Formula  Symmetry  Method  Average volume per atom [Å^3/atom]
Ca4Bi2O9  P21/c  DFT (r2SCAN)  13.7
Mg3ZrRh2  Amm2  DFT (r2SCAN)  18.0
YIn2  I41/amd  DFT (r2SCAN)  25.4
B2CoIrSr  #119  DFT (r2SCAN)  15.1
Cu2K2PaTe4  #12  r²SCAN+rVV10  30.0
ordered Zr0.5Ti2.5Nb  #42  DFT (r2SCAN)  18.3
CuLa2Se  #63  r²SCAN+rVV10  27.0
ZrMoFe4  F-43m  DFT (r2SCAN)  14.0